Crystal  Symmetry  System  Functional  Remark  Energy of substitution [eV]
MAX-phase Nb2GaC  -  Mg-on-Nb substitution (Mg_Nb), 1 in 16  MACE-MPA-0 (machine-learned potential)  -  1.50
2H-CuAlO2  P63/mmc  Co substituting for Al, 1 in 8  r2SCAN meta-GGA  -  4.65
CaPt4Al6  P-6m2  In-on-Al substitution (In_Al) (5-fold site), 1 in 18  DFT (PBEsol)  -  1.11
CoAsTe  P213  S substituting for As, 1 in 16  DFT (PBEsol)  -  -0.09
ScZrPd6  P4/mmm  Ti-on-Zr substitution (Ti_Zr), 1 in 4  DFT (PBEsol)  -  0.83
NaCl-type InTe  -  Ta-on-In substitution (Ta_In), 1 in 16  r2SCAN meta-GGA  -  1.03
Lu2ScAlO6  R3  Pb substituting for Sc, 1 in 4  HSE06 hybrid DFT  -  8.43
Co2HfSi2  I4/mmm  Ca substituting for Hf, 1 in 5  MS-B86bl  doubtful: it includes the strain energy of another functional's geometry  1.35
Zr3TiS8  -  P-on-S substitution (P_S) (next to 1 Ti and 2 Zr) in a sheet, 1 in 24  r2SCAN meta-GGA  doubtful  2.87
C15 NbCo2  Fd-3m  Cd substituting for Nb, 1 in 8  HSE06 hybrid DFT  doubtful: it includes the strain energy of another functional's geometry  -11.54
MAX-phase Ta2GaC  -  Sb-on-Ga substitution (Sb_Ga), 1 in 8  PET-MAD-S 1.6 (machine-learned potential)  -  0.84
B2 TiRu  -  Rh-on-Ru substitution (Rh_Ru), 1 in 16  SevenNet-0 (machine-learned potential)  -  -0.16
Ge3Si2C  P3m1  Ga-on-Si substitution (Ga_Si) (site 1 of 2), 1 in 18  r2SCAN meta-GGA  doubtful: two programs disagree under PBEsol  0.13
AuZnGe  F-43m  Ag-on-Au substitution (Ag_Au), 1 in 8  HSE06 hybrid DFT  -  0.84
TaMo2B2  P4/mbm  C substituting for B, 1 in 12  DFT (PBEsol)  -  2.01
Mg9GaSn2  P4/mmm  Al-on-Sn substitution (Al_Sn), 1 in 8  r2SCAN meta-GGA  -  0.68